* CsCoF$_{3}$ [P6$_{3}$/mmc]: DFT (LDA) density of states within about 0.2 eV of the Fermi level 0.968 states/eV per atom, spin polarisation near the Fermi level -100 %, largest spin moment on one atom 2.684 μB
* InSb$_{2}$O$_{4}$Br [P4/mmm], I$_{Br}$ center, 1 in 4: SOGGA computed widest gap near the Fermi level 0.808 eV, computed gap between filled and empty levels 0.808 eV
* Y$_{3}$Sb$_{2}$Se(11-20) surface [P-3m1], 6.4 Å film: DFT-PBEsol work function 3.7 eV
* Sr$_{5}$CaSe$_{6}$ [P-62m]: DFT-PBEsol electron effective mass 0.50 m_e
* In$_{2}$Al$_{3}$Sb$_{5}$(100) surface [I-4m2], 8.9 Å film: DFT-HSE06 computed smallest direct gap 1.502 eV
* TiTa$_{2}$W$_{5}$ [I4/mmm], neutral Vac$_{W}$ center (next to 8 W), 32-atom cell, from the pure elements: DFT-PBEsol formation energy 5.1 eV
* NiAuIn$_{2}$, slab model of the (11-20) surface, about 8 Å thick: MGGAC density of states within about 0.2 eV of the Fermi level 0.404 states/eV per atom
* Au$_{4}$Al(001) surface [P2$_{1}$3], 6.9 Å film: DFT-PBEsol computed band gap 0.0 eV [expt.: bulk Au4Al (P213): band gap = 0 eV (a metal, no gap)]
* YZnRhGe2 [I-4m2]: DFT (LDA) density of states within about 0.2 eV of the Fermi level 0.378 states/eV per atom
* MgInAlO4 [Cm], Si substituting for Al (4-fold site), 1 in 4: DFT-r2SCAN substitution energy 2.6 eV
* CuTi$_{2}$Te$_{4}$ [I4$_{1}$/amd], Hf$_{Ti}$ center, 1 in 8: DFT-PBEsol substitution energy -0.2 eV
* Ti$_{6}$Rh$_{7}$Al$_{16}$ [Fm-3m], Au$_{Rh}$ center (site 1 of 2), 1 in 7: vdW-DF-cx density of states within about 0.4 eV of the Fermi level 0.444 states/eV per atom